SrSnO3 [Cmcm], at 7.5 GPa
functional: GGA-PBE
enthalpy difference with respect to the Pm-3m structure: -46.28 meV/atom

strontium zirconium oxide SrZrO3 [P4mm], under 5 GPa pressure
functional: r2SCANh
remark: doubtful: it includes the strain energy of another functional's geometry
enthalpy difference with respect to the Pm-3m structure: 0.33 meV/atom